{"formula": "CuIrAl10", "sg": "Pmmm", "case": "1:1 superlattice", "xc": "LDA", "electronic density of states near the Fermi level (within about 0.4 eV) [states/eV per atom]": 0.335}
{"formula": "NbS2H", "case": "two-dimensional (2D) nanosheet, bilayer, one layer rotated by 180°, S directly above Nb", "xc": "TASK", "ionization potential [eV]": 6.63}